Simulation summary

With r²SCAN with hybrid band edges, we obtain for amorphous Nb0.8Si0.2O2.4 deposited on 4H-SiC (remark: a learned potential made the glass) a hole barrier from 4H-SiC into Nb0.8Si0.2O2.4 of 2.62 eV.
With a dielectric-dependent hybrid + spin-orbit coupling, we obtain for the Ba0.5Sr0.5Sn0.5Ge0.5O3/Sr0.5Ba0.5TiO3 heterojunction on Ba0.5Sr0.5Sn0.5Ge0.5O3(001) (remark: this method failed a lab check: barrier for electrons) an electron barrier from Ba0.5Sr0.5Sn0.5Ge0.5O3 into Sr0.5Ba0.5TiO3 of 1.06 eV.
With r²SCAN+rVV10 with HSE06 band edges, we obtain for dicalcium germanide (100) (Pnma) covered by SiC2N4 (100) (Pn-3m) a hole barrier from SiC2N4 into Ca2Ge of -4.12 eV and an electron barrier from Ca2Ge into SiC2N4 of 0.750 eV.
With r²SCAN+rVV10, we obtain for Ti4O5 (101) (I4/m)/boron subphosphide (10-11) (R-3m) a shortest interatomic distance across the interface of 2.21 Å and an interface dipole of -2.48 eV.
Calculations on TiPtSn (100) (F-43m) covered by calcium hydride bromide (001) (P4/nmm) with r²SCAN+rVV10 with HSE06 band edges yield a hole barrier from CaHBr into TiPtSn of -3.15 eV and an electron barrier from TiPtSn into CaHBr of 0.797 eV.
With r²SCAN+rVV10 with HSE06 band edges, we obtain for zinc aluminate (110) (Fd-3m) covered by gallium phosphide (110) (F-43m) a hole barrier from GaP into ZnAl2O4 of 2.99 eV and an electron barrier from ZnAl2O4 into GaP of -0.835 eV.
With r²SCAN+rVV10 with HSE06 band edges, we obtain for osmium diantimonide (110) (Pnnm) covered by Bi2Al4O9 (010) (Pbam) a hole barrier from Bi2Al4O9 into OsSb2 of -2.31 eV and an electron barrier from OsSb2 into Bi2Al4O9 of 0.662 eV.
Calculations on P4/nmm NdOBr(001) on Pm-3m SrZrO3(100) with r²SCAN+rVV10 yield a work of separation (WoS) of 0.463 J/m², a shortest interatomic distance across the interface of 3.10 Å and an interface dipole of 0.418 eV.
With r²SCAN+rVV10, we obtain for monolayer molybdenum disulfide on a titanium (10-10) electrode (remark: the sheet didn't stay whole) an unrelaxed separation energy per unit area of 5.34 J/m², a work function Φ of the contact of 3.80 eV and an E_vac(with sheet) − E_vac(without sheet) of 1.41 eV.
Calculations on erbium arsenide (100) (Fm-3m)/lead selenide (110) (Fm-3m), fit 3 with r²SCAN+rVV10 yield a shortest interatomic distance across the interface of 2.92 Å and an interface dipole of 0.00436 eV.
Calculations on amorphous magnesium zirconate deposited on gallium nitride with dielectric-dependent PBE0 (remark: a learned potential made the glass) yield a theoretical insulator bandgap E_g of 5.96 eV.
With r²SCAN+rVV10 with HSE06 band edges, we obtain for Fm-3m Xe(111) on R-3c Al2O3(0001) a hole barrier from Xe into Al2O3 of -0.774 eV and an electron barrier from Al2O3 into Xe of -2.00 eV.
Calculations on a vanadium nitride (100) (Fm-3m) contact on zinc aluminate (100) (Fd-3m) with r²SCAN+rVV10 with HSE06 band edges (remark: this method failed a lab check: a barrier's change between two metals on one substrate) yield a Schottky barrier to the conduction band of 2.75 eV and a Schottky barrier to the valence band of 3.29 eV.
Calculations on NaInS2 (10-11) (R-3m)/strontium metasilicate (11-1) (C2/c) with r²SCAN+rVV10 yield a work of separation (WoS) of 0.575 J/m², a shortest interatomic distance across the interface of 2.16 Å and an interface dipole of 0.280 eV.
Calculations on Fm-3m HfN(100) on Pnma Mg2SiO4(100) with r²SCAN+rVV10 yield a shortest interatomic distance across the interface of 2.20 Å and an interface dipole of 0.762 eV.
Calculations on lanthanum yttrium oxide (001) (Pnma)/HoNiSb (110) (F-43m) with r²SCAN+rVV10 yield a work of separation (WoS) of 2.05 J/m², a shortest interatomic distance across the interface of 1.95 Å and an interface dipole of -2.21 eV.
Calculations on thorium (100) (Fm-3m)/Nb4N5 (001) (I4/m) with r²SCAN+rVV10 yield a work of separation (WoS) of 2.83 J/m², a shortest interatomic distance across the interface of 2.44 Å and a junction contact potential of 0.614 eV.
Calculations on MoSTe/MoTeSe bilayer with r²SCAN+rVV10 with HSE06 band edges yield an electron barrier from MoTeSe into MoSTe of 0.826 eV.
Calculations on indium (001) (I4/mmm)/neodymium orthoborate (101) (Pnma) with r²SCAN+rVV10 (remark: this method failed a lab check: work of separation) yield a work of separation (WoS) of 0.533 J/m².
With r²SCAN+rVV10, we obtain for R-3c Ni3C(01-12) on P-3m1 Ag2BaS2(0001) (remark: this method failed a lab check: work of separation) a work of separation (WoS) of 2.25 J/m².
With r²SCAN+rVV10, we obtain for tantalum carbide (100) (Fm-3m)/TaNi2 (001) (I4/mmm) a work of separation (WoS) of 4.21 J/m², a shortest interatomic distance across the interface of 1.88 Å and a junction contact potential of -1.59 eV.
With r²SCAN+rVV10, we obtain for yttrium diboride (10-10) (P6/mmm)/antimony telluride (0001) (R-3m) a shortest interatomic distance across the interface of 2.90 Å and an interface dipole of -1.86 eV.
Calculations on Sc7Si2Te2 (Imm2, No. 44) with r2SCAN meta-GGA yield a r2SCAN work of adhesion to Mg(0001) of 1.50 J/m².
Calculations on Fm-3m Ca(110) on F-43m AlP(110) with r²SCAN+rVV10 with HSE06 band edges (remark: this method failed a lab check: a barrier's change between two metals on one substrate) yield a Schottky barrier to the conduction band of 0.419 eV and a Schottky barrier to the valence band of 1.85 eV.